{"compound": "ZnCl₂/W(110)", "method": "rev-vdW-DF2", "remark": "some starts fell apart, so it may be short-lived", "change in zero-point vibrational energy (ZPVE) upon adsorption [eV]": 0, "Bader charge on the adsorbate (net) [e]": -0.67, "adsorbate-induced work function change, one adsorbate per 1.14 nm² [eV]": 0.06, "highest-frequency harmonic mode of the adsorbate [cm⁻¹]": 254}
{"compound": "adsorbed CH₂CHCHCH₂ on Hf/N-terminated HfN(100)", "method": "rev-vdW-DF2", "change in zero-point vibrational energy (ZPVE) upon adsorption [eV]": -0.02, "Bader charge on the adsorbate (net) [e]": -1.19, "adsorbate-induced work function change, one adsorbate per 1.03 nm² [eV]": 0.51, "highest-frequency harmonic mode of the adsorbate [cm⁻¹]": 3000}